First-principles data

| Crystal | Case | Functional | Remark | Reaction energy (each species adsorbed separately) [eV] |
|---|---|---|---|---|
| the reaction Si3H8* → SiH3SiH2SiH2* + H* on Si-terminated Mo3Si(110) precovered with 14.8 F per nm² | 1.35 nm² cell | RPBE//rev-vdW-DF2 | not checked against measurements; the surface itself rearranges; the layer rearranges into a lower form than its reference; it may split as it lands; the layer has a lower arrangement that the search missed; may include a further rebuilding of the surface | 0.41 |